Simulation summary

## orthorhombic ZnGeN₂, -1.5% (001) biaxial strain
DFT-PBEsol results
hole effective mass m_h* harmonically averaged over directions: 0.480 m_e
energy difference ΔE with respect to the unstrained lattice: 7.066 meV atom⁻¹
⟨σ_∥⟩ (tension positive): -6.292 GPa

## indium gallium phosphide (In₂GaP₃) (Imm2), -0.75% [100] uniaxial strain
GLLB-SC results
hole effective mass m_h* harmonically averaged over directions: 0.219 m_e

## SrBaHfTiO₆ (P4/mmm)
DFT-r2SCAN results
remark: doubtful
hole effective mass m_h* harmonically averaged over directions: 1.416 m_e

## WMo₃S₄Se₄ (P3m1), -1% (0001) biaxial strain
r2SCAN+rVV10 results
hole effective mass m_h* harmonically averaged over directions: 1.047 m_e

## ordered Hf₀.₂₅Zr₀.₇₅O₂ (I4̄2m), at 6 GPa
DFT-r2SCAN results
remark: doubtful
hole effective mass m_h* harmonically averaged over directions: 1.239 m_e

## SrCa2F6 (I4/mmm)
DFT-PBE results
remark: doubtful
hole effective mass m_h* harmonically averaged over directions: 2.190 m_e

## InAlO3 (R3c)
DFT-PBEsol results
hole effective mass m_h* harmonically averaged over directions: 2.707 m_e

## AgBaLaTeO6 (F-43m)
DFT-r2SCAN results
remark: doubtful
hole effective mass m_h* harmonically averaged over directions: 0.768 m_e

## HfGe3O8 (P-42m), on the lattice of HfSn3O8
DFT-r2SCAN results
hole effective mass m_h* harmonically averaged over directions: 0.401 m_e

## barium hafnium zirconium oxide (Ba₂HfZrO₆) (P4/mmm), constrained to the Pb₂HfZrO₆ lattice
AM05 results
remark: doubtful
hole effective mass m_h* harmonically averaged over directions: 1.200 m_e

## CaSc2Sn2 (P4mm)
DFT-r2SCAN results
hole effective mass m_h* harmonically averaged over directions: 0.590 m_e

## sodium niobium bismuth oxide (Na₂NbBiO₆) (R3)
DFT-PBEsol results
remark: doubtful
hole effective mass m_h* harmonically averaged over directions: 3.086 m_e